Calculations on GeTeSe₄ (C2/m, no. 12) with r2SCAN+rVV10 yield a D_calc of 5.17 g/cm³, an energy relative to competing phases of 32 meV per atom and an E_coh of 3.02 eV atom⁻¹.
With DFT (r2SCAN), we obtain for Ba₃Cu₂Ga (Cmcm, no. 63) a D_calc of 5.13 g/cm³, an energy relative to competing phases of 74 meV per atom, an E_coh of 2.91 eV atom⁻¹ and a density of states at the Fermi level of 1.02 per eV per atom.
With r2SCAN+rVV10, we obtain for Zr3P4S10 (C2/m) (no spin) a D_calc of 2.92 g/cm³ and an E_coh of 4.60 eV atom⁻¹.
With r2SCAN+rVV10, we obtain for Ta₂VBi (P-3m1, no. 164) a D_calc of 12.50 g/cm³, an energy relative to competing phases of 90 meV per atom, an E_coh of 6.00 eV atom⁻¹ and a density of states at the Fermi level of 0.83 per eV per atom.
Calculations on (NH₄)₂KSiF₇ (P2₁2₁2₁, no. 19) with DFT (r2SCAN) yield a D_calc of 2.25 g/cm³, an energy relative to competing phases of 4 meV per atom and an E_coh of 3.98 eV atom⁻¹.
Calculations on CaMnTiN₃ (Pnma, no. 62) with DFT (r2SCAN) yield a D_calc of 4.43 g/cm³, an energy relative to competing phases of -9 meV per atom and an E_coh of 5.36 eV atom⁻¹.
With DFT (r2SCAN), we obtain for Si₂CO₆ (I4₁/amd, no. 141) a D_calc of 2.23 g/cm³, an energy relative to competing phases of 16 meV per atom and an E_coh of 6.23 eV atom⁻¹.
With DFT (r2SCAN), we obtain for Ba₄Mn₂TaSbO₁₁F (Cmc2₁, no. 36) a D_calc of 6.71 g/cm³, an energy relative to competing phases of 43 meV per atom and an E_coh of 5.65 eV atom⁻¹.
Calculations on Sr₃IrO₅ (C2/c, no. 15) with DFT (r2SCAN) yield a D_calc of 6.77 g/cm³, an energy relative to competing phases of 16 meV per atom and an E_coh of 5.34 eV atom⁻¹.
With hybrid DFT (HSE06), we obtain for Rb₂Bi₃Sc₂TiOs₃O₁₈ (P3, no. 143) a D_calc of 7.69 g/cm³.
Calculations on Ba₃Zn₃N₄ (C2/m, no. 12) with DFT (r2SCAN) yield a D_calc of 4.86 g/cm³, an energy relative to competing phases of 182 meV per atom and an E_coh of 3.33 eV atom⁻¹.
Calculations on LaTm4OsTe4 (Cm) with r2SCAN+rVV10 yield a D_calc of 8.69 g/cm³, an energy relative to competing phases of 41 meV per atom and a density of states at the Fermi level of 0.21 per eV per atom.